According to rev-vdW-DF2, Cl substituting for Al at the coincidence interface of Al-terminated θ-CuAl2(001) with two sheets of graphene (one solute in every 1.08 nm², 3:20 surface cells coincident, 15° twist, graphene lattice strained by 3.5% and -0.4%) (remark: not checked against measurements; an idealized interface, with no sites tried inside the graphene; the solute relaxes over 1 Å off that site) has a lowest segregation energy, referenced to a substitutional site in bulk CuAl2 (negative values favour segregation) of -1.92 eV.
According to RPBE, Co substituting for Cu at the (101)[010] symmetric tilt grain boundary in θ-CuAl2 (one solute atom per 0.92 nm²) (remark: not checked against measurements; a lower structure of the clean boundary exists) has a lowest segregation energy, referenced to a substitutional site in bulk CuAl2 (negative values favour segregation) of -0.19 eV.
At the r²SCAN level, Si substituting for Cu at the coincidence interface of Al-terminated θ-CuAl2(001) with TiN(001) (solute coverage 1 atom per 0.72 nm², 1:4 coincidence cell, 0° rotation, TiN strained 0.3% and 0.3%) (remark: not checked against measurements; an idealized interface, with no sites tried inside the TiN) shows a lowest segregation energy, referenced to a substitutional site in bulk CuAl2 (negative values favour segregation) of 0.40 eV.
At the RPBE level, Si substituting for Al at the coincidence interface of Al-terminated θ-CuAl2(001) with O-terminated α-quartz SiO2(0001) (one solute atom per 1.08 nm², matched at 3:5 surface cells, rotated by 15°, SiO2 strained by 3.5% and -0.4%) (remark: not checked against measurements; an idealized interface, with no sites tried inside the SiO2; the partner has distorted) shows a lowest segregation energy, referenced to a substitutional site in bulk CuAl2 (negative values favour segregation) of -0.43 eV.
According to r²SCAN, Cu substituting for Al at the metastable form of the coincidence interface of Al-terminated θ-CuAl2(001) with N-terminated WC-type TaN(0001) (substituting on the most open Al site, one antisite atom per 1.08 nm², matched at 3:15 surface cells, rotated by 15°, TaN strained by 0.1% and -3.7%) (remark: not checked against measurements; an idealized interface, with no sites tried inside the TaN; the clean interface may be only metastable; a lower structure may exist) has an E_seg relative to a substitutional site in bulk CuAl2 (negative if bound) of -0.48 eV.